First-principles data

DFT-r2SCAN run on Nb5Mo4Al (space group P4/mmm) finished: plasma frequency = 4.44 eV, rms Fermi velocity = 5.20 ×10⁵ m/s, resistivity times mean free path = 14.1 ×10⁻¹⁶ Ω m², lowest plasma frequency = 3.31 eV, highest plasma frequency = 4.91 eV, resistivity times mean free path along best axis = 11.9 ×10⁻¹⁶ Ω m²
DFT-r2SCAN run on RuRh2Pt (space group P4/mmm) finished: plasma frequency = 7.69 eV, rms Fermi velocity = 5.82 ×10⁵ m/s, resistivity times mean free path = 5.06 ×10⁻¹⁶ Ω m², lowest plasma frequency = 6.67 eV, highest plasma frequency = 8.15 eV, resistivity times mean free path along best axis = 4.43 ×10⁻¹⁶ Ω m²
r2SCAN+rVV10 run on K2TlCeS4 (space group P2/m) finished: plasma frequency = 1.39 eV, rms Fermi velocity = 1.41 ×10⁵ m/s, resistivity times mean free path = 71.0 ×10⁻¹⁶ Ω m², lowest plasma frequency = 0.59 eV, highest plasma frequency = 1.79 eV, resistivity times mean free path along best axis = 48.6 ×10⁻¹⁶ Ω m²
DFT-r2SCAN run on IrLa4Sb (space group P21/m, monoclinic) finished: plasma frequency = 1.60 eV, rms Fermi velocity = 1.99 ×10⁵ m/s, resistivity times mean free path = 41.0 ×10⁻¹⁶ Ω m², lowest plasma frequency = 1.33 eV, highest plasma frequency = 1.73 eV, resistivity times mean free path along best axis = 35.6 ×10⁻¹⁶ Ω m²
DFT-r2SCAN run on Ru4TiSc3 (space group R-3m, rhombohedral) finished: plasma frequency = 6.31 eV, rms Fermi velocity = 6.16 ×10⁵ m/s, resistivity times mean free path = 8.28 ×10⁻¹⁶ Ω m², lowest plasma frequency = 6.28 eV, highest plasma frequency = 6.35 eV, resistivity times mean free path along best axis = 8.21 ×10⁻¹⁶ Ω m²
DFT-r2SCAN run on La7Co2In3 (space group Cmmm) finished: plasma frequency = 2.53 eV, rms Fermi velocity = 3.21 ×10⁵ m/s, resistivity times mean free path = 26.9 ×10⁻¹⁶ Ω m², lowest plasma frequency = 1.57 eV, highest plasma frequency = 2.95 eV, resistivity times mean free path along best axis = 21.2 ×10⁻¹⁶ Ω m²
DFT-r2SCAN run on SnCa2Ge2 (space group P4/mbm, tetragonal) finished: plasma frequency = 4.06 eV, rms Fermi velocity = 6.29 ×10⁵ m/s, resistivity times mean free path = 20.2 ×10⁻¹⁶ Ω m², lowest plasma frequency = 3.31 eV, highest plasma frequency = 4.38 eV, resistivity times mean free path along best axis = 18.2 ×10⁻¹⁶ Ω m²
DFT-r2SCAN run on GaAuAgCu (space group F-43m, cubic) finished: plasma frequency = 8.45 eV, rms Fermi velocity = 12.6 ×10⁵ m/s, resistivity times mean free path = 8.67 ×10⁻¹⁶ Ω m²
DFT-r2SCAN run on W2NbTa6 (space group C2/m, monoclinic) finished: plasma frequency = 5.85 eV, rms Fermi velocity = 4.81 ×10⁵ m/s, resistivity times mean free path = 7.33 ×10⁻¹⁶ Ω m², lowest plasma frequency = 4.75 eV, highest plasma frequency = 7.29 eV, resistivity times mean free path along best axis = 4.70 ×10⁻¹⁶ Ω m²
DFT-r2SCAN run on Ca2Co2GaC (space group Immm) finished: plasma frequency = 2.74 eV, rms Fermi velocity = 3.24 ×10⁵ m/s, resistivity times mean free path = 25.2 ×10⁻¹⁶ Ω m², lowest plasma frequency = 0.74 eV, highest plasma frequency = 3.67 eV, resistivity times mean free path along best axis = 16.3 ×10⁻¹⁶ Ω m²
DFT-r2SCAN run on SnAl3Au4Sr2 (space group P-4m2, tetragonal) finished: plasma frequency = 4.73 eV, rms Fermi velocity = 7.16 ×10⁵ m/s, resistivity times mean free path = 16.3 ×10⁻¹⁶ Ω m², lowest plasma frequency = 2.10 eV, highest plasma frequency = 5.60 eV, resistivity times mean free path along best axis = 11.8 ×10⁻¹⁶ Ω m²
DFT-r2SCAN run on NiYGe2 (space group Cmcm, orthorhombic) finished: plasma frequency = 4.51 eV, rms Fermi velocity = 5.82 ×10⁵ m/s, resistivity times mean free path = 15.4 ×10⁻¹⁶ Ω m², lowest plasma frequency = 3.54 eV, highest plasma frequency = 4.99 eV, resistivity times mean free path along best axis = 13.0 ×10⁻¹⁶ Ω m²
DFT-r2SCAN run on InPt3Sr3 (space group C2/m, monoclinic) finished: plasma frequency = 2.84 eV, rms Fermi velocity = 4.77 ×10⁵ m/s, resistivity times mean free path = 31.6 ×10⁻¹⁶ Ω m², lowest plasma frequency = 2.47 eV, highest plasma frequency = 3.21 eV, resistivity times mean free path along best axis = 25.6 ×10⁻¹⁶ Ω m²
DFT-r2SCAN run on AuAgPd2 (space group P4/mmm, tetragonal) finished: plasma frequency = 6.02 eV, rms Fermi velocity = 7.07 ×10⁵ m/s, resistivity times mean free path = 11.0 ×10⁻¹⁶ Ω m², lowest plasma frequency = 5.90 eV, highest plasma frequency = 6.24 eV, resistivity times mean free path along best axis = 10.9 ×10⁻¹⁶ Ω m²
DFT-r2SCAN run on CuZn2Ga (space group Pmmn) finished: plasma frequency = 7.50 eV, rms Fermi velocity = 11.8 ×10⁵ m/s, resistivity times mean free path = 10.9 ×10⁻¹⁶ Ω m², lowest plasma frequency = 6.66 eV, highest plasma frequency = 8.01 eV, resistivity times mean free path along best axis = 9.56 ×10⁻¹⁶ Ω m²
DFT-r2SCAN run on LaYPd4Si4 (space group P4/mmm) finished: plasma frequency = 5.13 eV, rms Fermi velocity = 6.34 ×10⁵ m/s, resistivity times mean free path = 12.3 ×10⁻¹⁶ Ω m², lowest plasma frequency = 4.51 eV, highest plasma frequency = 6.19 eV, resistivity times mean free path along best axis = 8.94 ×10⁻¹⁶ Ω m²